[r2SCAN+rVV10] α-cristobalite SiO2(101) with 4.9 single silanols per nm², reaction O-H* + BCl3 → O-BCl2* + HCl (first ligand exchange), 1.63 nm² cell (remark: other bonds change too): ΔE_ZPE of the TS with respect to the separated reactants = 0.03 eV, ΔZPE of reaction (separated reactants → separated products) = -0.10 eV
[r2SCAN+rVV10] amorphous SiO2 containing one OH for every six silicon atoms (simulated as Si36O75H6), reaction Si-OH + HF → Si-F + H2O of one molecule with one Si-OH bond, attack at Si with 4 O nearest neighbors, breaking a typical 1.61 Å bond to O, which has 1 H and 1 Si as neighbors and a bond angle of 119° (remark: the glass is a bond-switching model; a higher saddle may lie on the way): zero-point energy correction to the transition-state energy relative to the free gas and the empty glass = 0.02 eV
[r2SCAN+rVV10] a-SiCN:H (39 at.% H, Si36N22C28H54), reaction Si-CH3 + H2 → Si-H + CH4 of one molecule with one Si-CH3 bond, scission of a representative 1.87 Å bond, with 2 N and 2 C around the attacked silicon and 3 H and 1 Si around the leaving carbon, whose other bonds lie 107°, 111° and 115° from it (remark: the glass is a bond-switching model; other bonds change too): zero-point energy correction to the transition-state energy relative to the free gas and the empty glass = 0.11 eV
[r2SCAN+rVV10] Si(100)-(2×1) passivated with one Cl per dimer atom (two per dimer), etch step (*Si)SiCl3 + Cl(g) → *Si• + SiCl4(g) (Cl• breaking the last Si-Si back bond; once the site has reacted with 2 Cl2), surface unit cell of 1.18 nm² (remark: includes the strain of a crowded layer; without the halogen atom's spin-orbit coupling): ZPVE correction to the saddle-point energy relative to isolated reactants = 0.00 eV, zero-point energy correction to the pre-reaction adsorption energy = 0.01 eV, ΔZPE of reaction (separated reactants → separated products) = 0.02 eV
[r2SCAN+rVV10] a-Hf2Si2O5N2, reaction Hf-N + H2O → Hf-OH + H-N of one molecule with one Hf-N bond, one typical 2.08 Å bond, attacked Hf coordination: 5 O + 2 N, leaving N coordination: 1 Si + 2 Hf, angles to the bond at that N: 106°, 122° (remark: a learned potential made the glass; other bonds change too; the attacked bond doesn't fully break): zero-point energy correction to the transition-state energy relative to the free gas and the empty glass = 0.00 eV, ΔZPE of reaction (vs. free molecule + bare glass) = 0.13 eV
[r2SCAN+rVV10] borophosphosilicate glass with three B and two P to 14 Si (modelled as Si28B6P4O75), reaction P=O + NH3 → P(NH2)-OH of one molecule with one P=O bond, at one 1.46 Å bond picked for a low product, with the attacked P bonded to 4 O, and the double bond's O to 1 P (remark: the glass is a bond-switching model): zero-point energy correction to the transition-state energy relative to the free gas and the empty glass = 0.03 eV
[r2SCAN+rVV10] amorphous SiBCN with 8 at.% H (Si28B24N54C8H10 model), reaction Si-C + H2O → Si-OH + H-C of one molecule with one Si-C bond, Si–C 2.01 Å, one bond taken as typical, target Si linked to 2 N and 2 C, outgoing C linked to 4 Si at 91°/115°/117° to the bond (remark: the glass is a bond-switching model; this glass's gap and easiest reactions may be those of defects; rough, as the saddle's unstable mode wasn't resolved): zero-point energy correction to the transition-state energy relative to the free gas and the empty glass = 0.10 eV
[r2SCAN+rVV10] amorphous HfO2 with 6.7 OH per nm², reaction O-H* + HfCpCl3 → O-HfCl3* + CpH (HfCpCl3 = trichloro(cyclopentadienyl)hafnium), 1.19 nm² cell (remark: one patch of a glass that a learned potential made): zero-point energy difference between the transition state and the separated reactants = -0.12 eV
[r2SCAN+rVV10] phosphosilicate glass with one P to eight Si (modelled as Si32P4O74), reaction P-O + HF → P-F + H-O of one molecule with one P-O bond, at one 1.58 Å bond picked for a low transition state, with the attacked P bonded to 4 O, and the leaving O to 2 P at an angle of 132° to the bond (remark: the glass is a bond-switching model; other bonds change too; the highest of 3 saddles; the H passes by way of another atom; rough, as the saddle's unstable mode wasn't resolved; a higher saddle may lie on the way): zero-point energy correction to the transition-state energy relative to the free gas and the empty glass = 0.04 eV
[r2SCAN+rVV10] amorphous sp²-BN, reaction B-N + HF → B-F + H-N of one molecule with one B-N bond, local geometry of one bond selected for a low transition state: length 1.46 Å, B–N–B angles involving it 95° and 139°, 3 N nearest neighbours at the attacked B, 3 B at the leaving N (remark: the glass is a bond-switching model; the highest of 2 saddles; rough, as the saddle's unstable mode wasn't resolved): zero-point energy correction to the transition-state energy relative to the free gas and the empty glass = 0.00 eV
[r2SCAN+rVV10] silicon-rich hydrogenated amorphous silicon nitride (SiN:H) with 13% H (modelled as Si52N56H16), reaction Si-Si + HF → Si-F + H-Si of one molecule with one Si-Si bond, at one 2.44 Å bond picked for a low product, with the attacked Si bonded to 3 N and 1 Si, and the leaving Si to 3 N and 1 Si at angles of 90°, 114° and 119° to the bond (remark: the glass is a bond-switching model; the highest of 2 saddles; a higher saddle may lie on the way): zero-point energy correction to the transition-state energy relative to the free gas and the empty glass = -0.05 eV
[r2SCAN+rVV10] H-passivated AlN(0001), except at the reaction site, reaction GaCH3(g) + NH2* → NH(GaH(CH3))* (insertion in a surface bond) at a surface Al atom, θ(H) = 3/4, H adsorbed on a neighbouring Al atom, in-plane cell area 1.00 nm² (remark: the surface rearranged as it relaxed): ΔE_ZPE of the TS with respect to the separated reactants = -0.08 eV, ZPE correction to the reaction energy, separated reactants → product = -0.02 eV
[r2SCAN+rVV10] organosilicate glass (SiCOH) with CH3/Si = 2/3 (Si27C18O45H54 model), reaction Si-O + H2S → Si-SH + H-O of one molecule with one Si-O bond, attack at the Si of one SiO4 unit, 1.62 Å bond taken as typical, leaving O shared by 2 Si with a bridging angle of 139° (remark: the glass is a bond-switching model; rough, as the saddle's unstable mode wasn't resolved): zero-point energy correction to the transition-state energy relative to the free gas and the empty glass = 0.05 eV
[r2SCAN+rVV10] clean Si(001)-2×1, with one Sb atom in the nearest like top site that isn't bonded to the site, reaction PH3(g) → PH2* + H* (dissociative adsorption) at the two atoms of one dimer (bare Si and bare Si), 2.36 nm² cell: ΔE_ZPE of the TS with respect to the separated reactants = 0.00 eV, ZPE correction to the reaction energy, separated reactants → product = 0.06 eV
[r2SCAN+rVV10] Ge(100)-(2×1) passivated with one Cl per dimer atom (two per dimer), etch step (*Ge)2GeCl2 + Cl(g) → (*Ge)GeCl3 + *Ge• (Cl• breaking the Ge-Ge back bond; once the site has reacted with 1 Cl2), surface unit cell of 1.28 nm² (remark: includes the strain of a crowded layer; without the halogen atom's spin-orbit coupling): ZPVE correction to the saddle-point energy relative to isolated reactants = 0.01 eV, zero-point energy correction to the pre-reaction adsorption energy = 0.01 eV
[r2SCAN+rVV10] a-LaAlO3, reaction La-O + H2O → La-OH + H-O of one molecule with one La-O bond, for a single typical 2.48 Å bond, target La 8-fold coordinated by O, leaving O 4-fold by La at 94°, 98° and 147° to the bond (remark: a learned potential made the glass; other bonds change too; the attacked bond doesn't fully break): zero-point energy correction to the transition-state energy relative to the free gas and the empty glass = 0.02 eV, ΔZPE of reaction (vs. free molecule + bare glass) = 0.13 eV
[r2SCAN+rVV10] a-Si2N2O, reaction Si-O + HCl → Si-Cl + H-O of one molecule with one Si-O bond, attack at the Si of one SiO3N1 unit, 1.63 Å bond picked for low saddle-point energy, leaving O shared by 2 Si with a bridging angle of 122° (remark: a learned potential made the glass; the attacked bond doesn't fully break): zero-point energy correction to the transition-state energy relative to the free gas and the empty glass = -0.01 eV, ΔZPE of reaction (vs. free molecule + bare glass) = 0.15 eV
[r2SCAN+rVV10] clean CoO(100), ligand transfer O* + SF4 → O-SF3* + F*, which hands F to a top Co atom (originally bonded to 5 O), surface unit cell of 1.42 nm²: ZPVE correction to the saddle-point energy relative to isolated reactants = -0.01 eV, ZPE correction to the reaction energy (separated reactants → product) = 0.01 eV
[r2SCAN+rVV10] β-Si3N4(0001) with mixed OH/NH termination (6.0 and 6.0 groups per nm², respectively), reaction O-H* + RuCp2 → O-Ru(C5H5)* + CpH (RuCp2 = bis(cyclopentadienyl)ruthenium), 1.50 nm² surface unit cell (remark: the slab has a lower form): zero-point energy difference between the transition state and the separated reactants = -0.01 eV
[r2SCAN+rVV10] hydrogenated amorphous silicon nitride (SiN:H) with 20% H (modelled as Si44N62H26), reaction Si-N + HF → Si-F + H-N of one molecule with one Si-N bond, at one 1.76 Å bond picked as typical, with the attacked Si bonded to 4 N, and the leaving N to 1 H and 2 Si at angles of 103° and 121° to the bond (remark: the glass is a bond-switching model; the attacked bond doesn't fully break): zero-point energy correction to the transition-state energy relative to the free gas and the empty glass = 0.05 eV, ΔZPE of reaction (vs. free molecule + bare glass) = 0.16 eV
[r2SCAN+rVV10] low-k organosilicate glass (SiCOH) with a 1:1 CH3:Si ratio (Si22C22O33H66 supercell), reaction Si-O + HCl → Si-Cl + H-O of one molecule with one Si-O bond, r(Si–O) = 1.65 Å, θ(Si–O–Si) = 128°, one bond selected for low E_product, attacked Si CN = 3 (O) + 1 (C), leaving O CN = 2 (Si) (remark: the glass is a bond-switching model; rough, as the saddle's unstable mode wasn't resolved): zero-point energy correction to the transition-state energy relative to the free gas and the empty glass = 0.11 eV
[r2SCAN+rVV10] a-SiCN:H (21 at.% H, Si46N32C26H28), reaction Si-N + H2O → Si-OH + H-N of one molecule with one Si-N bond, one typical 1.81 Å Si–N bond, bonded neighbours: 3 N and 1 C for the target Si, 3 Si for the outgoing N, whose back-bonds lie at 113° and 121° to the bond (remark: the glass is a bond-switching model; other bonds change too; this glass's gap and easiest reactions may be those of defects; the highest of 2 saddles; rough, as the saddle's unstable mode wasn't resolved): zero-point energy correction to the transition-state energy relative to the free gas and the empty glass = 0.11 eV
[r2SCAN+rVV10] amorphous HfAl2O5, reaction Al-O + H2O → Al-OH + H-O of one molecule with one Al-O bond, at one 1.75 Å bond picked as typical, with the attacked Al bonded to 4 O, and the leaving O to 1 Al and 2 Hf at angles of 96° and 126° to the bond (remark: a learned potential made the glass; other bonds change too; the attacked bond doesn't fully break; includes a lasting rearrangement of the glass): zero-point energy correction to the transition-state energy relative to the free gas and the empty glass = -0.01 eV, ΔZPE of reaction (vs. free molecule + bare glass) = 0.10 eV
[r2SCAN+rVV10] a-HfSiO4, reaction Si-O + H2O → Si-OH + H-O of one molecule with one Si-O bond, one representative site: d(Si–O) = 1.61 Å, attacked Si neighbors 4 O, leaving O neighbors 1 Si + 2 Hf, ∠Si–O–X = 96°, 159° from this bond (remark: a learned potential made the glass; other bonds change too; rough, as the saddle's unstable mode wasn't resolved; the attacked bond doesn't fully break): zero-point energy correction to the transition-state energy relative to the free gas and the empty glass = 0.11 eV
[r2SCAN+rVV10] amorphous Si36F8O68 representing fluorosilicate glass (SiOF) with 7 at.% F, reaction Si-O + NH3 → Si-NH2 + H-O of one molecule with one Si-O bond, attack at the Si of one SiO4 unit, 1.62 Å bond taken as typical, leaving O shared by 2 Si with a bridging angle of 142° (remark: the glass is a bond-switching model): zero-point energy correction to the transition-state energy relative to the free gas and the empty glass = 0.05 eV, ΔZPE of reaction (vs. free molecule + bare glass) = 0.08 eV
[r2SCAN+rVV10] H-passivated GaN(0001), except at the reaction site, reaction SiH2(g) + NH2* → NH(SiH3)* (insertion in a surface bond) at a surface Ga atom, θ(H) = 3/4, H adsorbed on a neighbouring Ga atom, in-plane cell area 1.05 nm² (remark: a structure isn't fully relaxed; the surface rearranged as it relaxed): ΔE_ZPE of the TS with respect to the separated reactants = -0.04 eV, ΔZPE_ads before reaction = 0.20 eV, ZPE correction to the reaction energy, separated reactants → product = 0.07 eV
[r2SCAN+rVV10] amorphous SiOCN with 11 at.% H (Si40O40N18C10H14 model), reaction Si-N + NH3 → Si-NH2 + H-N of one molecule with one Si-N bond, for cleavage of one 1.8 Å bond selected for low transition-state energy, the Si under attack bound to 1 O, 2 N and 1 C, the leaving N to 3 Si at 111° and 131° from the bond (remark: the glass is a bond-switching model; rough, as the saddle's unstable mode wasn't resolved): zero-point energy correction to the transition-state energy relative to the free gas and the empty glass = 0.13 eV
[r2SCAN+rVV10] a-SiC:H with 42 at.% H (modeled as Si40C44H60), reaction Si-Si + HF → Si-F + H-Si of one molecule with one Si-Si bond, at a representative 2.4 Å Si–Si bond, attacked Si coordinated by 1 H, 1 C and 2 Si, leaving Si by 3 C and 1 Si at 89°, 111° and 119° to the bond (remark: the glass is a bond-switching model; other bonds change too; the highest of 2 saddles): zero-point energy correction to the transition-state energy relative to the free gas and the empty glass = -0.08 eV
[r2SCAN+rVV10] hydrogenated amorphous silicon, with 10% H (modelled as H12Si108), reaction Si-Si + H2 → Si-H + H-Si of one molecule with one Si-Si bond, at one 2.33 Å bond picked as typical, with the attacked Si bonded to 4 Si, and the leaving Si to 4 Si at angles of 89°, 111° and 134° to the bond (remark: a learned potential made the glass; other bonds change too; some cells of the glass have a lower form): zero-point energy correction to the transition-state energy relative to the free gas and the empty glass = 0.03 eV
[r2SCAN+rVV10] amorphous organosilica (SiCOH) with a quarter of its siloxane linkages replaced by Si-CH2-Si (represented by Si32C16O48H32), reaction Si-O + HF → Si-F + H-O of one molecule with one Si-O bond, attack at the Si of one SiO3C1 unit, 1.63 Å bond picked for low saddle-point energy, leaving O shared by 2 Si with a bridging angle of 138° (remark: the glass is a bond-switching model; the highest of 2 saddles): zero-point energy correction to the transition-state energy relative to the free gas and the empty glass = 0.00 eV
[r2SCAN+rVV10] amorphous TiSi2O6, reaction Ti-O + H2O → Ti-OH + H-O of one molecule with one Ti-O bond, at one 1.8 Å bond picked as typical, with the attacked Ti bonded to 5 O, and the leaving O to 1 Si and 1 Ti at an angle of 123° to the bond (remark: a learned potential made the glass; rough, as the saddle's unstable mode wasn't resolved; the attacked bond doesn't fully break; a higher saddle may lie on the way): zero-point energy correction to the transition-state energy relative to the free gas and the empty glass = 0.05 eV
[r2SCAN+rVV10] non-crystalline SiOₓ of composition x = 1.5 (Si44O66 cell), reaction Si-Si + HF → Si-F + H-Si of one molecule with one Si-Si bond, scission of a representative 2.32 Å Si–Si bond, attacked end attached to 3 O and 1 Si, leaving end to 2 O and 2 Si at 97°, 109° and 130° relative to the scissile bond (remark: the glass is a bond-switching model; other bonds change too; the highest of 2 saddles; leaves out any barrier to the bond's final parting; a higher saddle may lie on the way): zero-point energy correction to the transition-state energy relative to the free gas and the empty glass = -0.06 eV